Calculated properties

At the r²SCAN+D4 level, rhombohedral B2 Ba2 Mg1 O6 [R-3m, no. 166] shows a mean electronic relative permittivity of 3.288, a long-wavelength refractive index (mean over directions) of 1.813 and a birefringence (extraordinary less ordinary index) of -0.116.

According to HSE06 hybrid DFT, cubic Cs1 H4 In1 [F-43m, no. 216] (remark: without LO-TO splitting) has a highest zone-center phonon frequency of 1689 cm⁻¹.

According to r²SCAN+D3(BJ), tetragonal I5 K2 P1 [I4mm, no. 107] has a volume of 42 Å³ per atom.

At the r2SCAN meta-GGA level, Sr2PdSe [R-3m] shows a calculated band gap of 0.9 eV.

According to r2SCAN meta-GGA, Sc2GeSb [R-3m] has a volume of 23 Å³ per atom.

At the r²SCAN+rVV10 level, Be4TeS3 [Pm] shows a calculated band gap of 2.0 eV.

According to r2SCAN meta-GGA, cubic calcium difluoride (CaF2) [Fm-3m, no. 225] has a lattice constant a of 5.451 Å, a density of 3.202 g/cm³, a mean distance to the nearest neighbour of 2.360 Å and a mean distance from Ca to its 8 nearest neighbours of 2.360 Å. As measured, it has a = 5.464 Å (298 K) and a density of 3.18 g/cm³ (CaF2 type).

At the r²SCAN+SOC level, orthorhombic Ge3 Ti2 Zn1 [Amm2, no. 38] (-2% (100) biaxial strain) shows a volume of 15 Å³ per atom.